According to RPBE//rev-vdW-DF2, SiF$_2$CH$_3$/Pt(111) (remark: the same calculation in rev-vdW-DF2 missed its lab check) has a formation energy referenced to gas-phase CH$_4$, SiH$_4$, HF and H$_2$ of -2.79 eV.
At the r2SCAN on HSE06 geometries level, In-site Mg next to In-site Ti in bixbyite diindium trioxide in Ia$\bar{3}$, cubic (charge +1, spin 1/2, on the In site with 6 O at a mean 2.18 Å and the In site with 6 O at a mean 2.19 Å, about C1 symmetry, nucleus: Ti with 6 O at 1.93 to 2.06 Å, part of the defect, 1.93 Å from the atom with the most spin) (remark: transition-metal guests' couplings missed their lab check; a lower, rearranged state exists; much of the isotropic part may be the PAW potential's error; the orbital term is left out, and may be large; in a test radical the isotropic part was over 25% off the all-electron value) shows a ⁴⁷Ti Fermi contact term a$_{iso}$ of 8.39 MHz.
At the RPBE//rev-vdW-DF2 level, the reaction SiH2I2* → SiH2I* + I* on Si-terminated NbSi2(10-12) precovered with 16.9 Nb per nm² (1.53 nm² cell) (remark: the layer has a lower arrangement that the search missed; the surface itself rearranges; the layer rearranges into a lower form than its reference; the layer is metastable; no saddle, as the path falls straight to the products; a reactant or product has no intact minimum; further bonds break past the saddle) shows a maximum energy along the proposed reaction path, relative to the gas-phase reactant of -0.51 eV.
According to HSE06 on r2SCAN geometries, a Zn atom (bonded to 4 O and 1 H; to 4 O without the defect; 1.75 Å from the defect) at interstitial H (charge -1; as H on metal; nearest metals Ga at 1.7 Å, Zn at 1.8 Å, Ga at 2.2 Å, Zn at 3.0 Å and Ga at 3.1 Å) in a-GaZnO (Ga:Zn = 2:1) (remark: such values missed their lab check; a learned potential made the glass; usually not the lowest form at this charge) has a ⁶⁷Zn quadrupolar coupling constant C_Q of -9.7 MHz.
According to r2SCAN meta-GGA, Hf (hafnium metal) in P6$_3$/mmc, hexagonal (tensile loading in the [2$\bar{1}$$\bar{1}$0] direction, uniaxial stress state) (remark: this method missed its lab check) has an ideal tensile strength σ$_{ideal}$ at the first Cauchy stress maximum of 6.87 GPa and an ideal strength to Young's modulus ratio of 0.043.
At the DD-PBE0 on HSE06 geometries level, La-site Ge in hexagonal lanthanum sesquioxide (charge -2, spin 1/2, about C1 symmetry, nucleus: Ge with 2 O at 1.94 to 1.98 Å and 1 La at 3.25 Å, part of the defect and with the most spin) (remark: this charge is never the stable one; the isotropic part lacks core polarization) shows an isotropic ⁷³Ge hyperfine constant of 46.7 MHz and a uniaxial part (A∥ − A$_{iso}$)/2 of the Ge-73 hyperfine tensor of -26.2 MHz.
According to r2SCAN meta-GGA, an O atom (bonded to 1 In and 2 Ga; 3.54 Å from the defect) at an O vacancy with one H 2.4 Å away (charge -1; as H on metal; the missing O was bonded to 1 In, 1 Ga and 2 Zn; the metals nearest to the vacant site are In at 1.7 Å, In at 1.9 Å, Ga at 2.5 Å, In at 2.5 Å and In at 3.4 Å) in amorphous oxide with a metal composition of In:Ga:Zn = 3:2:1 (remark: such values missed their lab check; a learned potential made the glass; it may ionize in a larger cell; metals trap two of the electrons, and in HSE06 such forms are almost never as stable as charge +1) has a ¹⁷O C_Q of 5.50 MHz and an asymmetry η$_Q$ of the quadrupole coupling tensor of 0.40.
According to DD-PBE0 on HSE06 geometries, Hf-site La next to Hf-site Nb in monoclinic hafnium(IV) oxide in P2$_1$/c, monoclinic (charge +1, spin 1/2, about C1 symmetry, nucleus: Nb with 7 O at 1.87 to 2.27 Å, part of the defect, 4.62 Å from the atom with the most spin) (remark: not checked against measurements; the sign means little, as η is near 1) has a ⁹³Nb quadrupolar coupling constant (C$_Q$) of 73.4 MHz.
At the rev-vdW-DF2 level, subsurface interstitial O under the Mo/Si-terminated tetragonal MoSi$_2$(110) surface (weakest-bound O at 9.3 atoms/nm² (5/cell), most stable site at 2.15–4.3 Å depth, others still adsorbed) shows an O height above the topmost atoms of the clean surface of -2.38 Å, a distance from the oxygen atom to its nearest silicon neighbor of 1.68 Å, a distance from O to its nearest O neighbor in the adlayer of 3.97 Å and an AIM atomic charge q_O of -1.56 e.
According to PBEsol ΔSCF on r2SCAN+rVV10 geometries, an In atom (in C2H6In; bonded to 2 C, and to 2 O of the surface) of the adsorbed product of the step O-H* + InMe3 → O-InMe2* + CH4 on hydroxylated rutile SnO2(110), with 4.7 terminal OH and 4.7 bridging OH per nm² (coverage 0.78 per nm²) (remark: its lab check passed, but had no case like this; its calibration, in a metal, may not carry over; the product may have lower forms) has an In 3d5/2 binding energy (referenced to the vacuum level of the adsorbate-free surface, calibrated to one measured line) of 449.75 eV.
According to HSE06 hybrid DFT, missing O atom near the interface of amorphous ZrO$_2$ with amorphous Al$_2$O$_3$ (0.6 Å from interface 1 in a-ZrO$_2$, coordinated by 3 Zr) (remark: one site in one model; not converged with the cell's size; a lower structure may be missing; this method missed its lab check) has an effective electron correlation energy, U_eff, of the defect in charge state +1 of 0.02 eV.
At the LAK on r2SCAN geometries level, heavily doped AlP (F-43m) with 3.12% substitution of Al by Si ([Si] = 7.6×10²⁰ cm⁻³) (neutral dopants in a periodic supercell, undoped r2SCAN lattice parameters, without SOC) (remark: the same calculation in HSE06 missed its lab check) shows a calculated ΔE$_g$ on doping (host-like band edges) of -0.030 eV.